Computed values

At the DFT code (rVV10) level, LAU-framework SiO<sub>2</sub> at a temperature of 290 K and a pressure of 3 bar (Xe alone) shows a heat of adsorption of 39.6 kJ/mol, an intracrystalline transport barrier of 10.4 RT and a log10 of the Henry coefficient in mmol g⁻¹ bar⁻¹ of 3.34.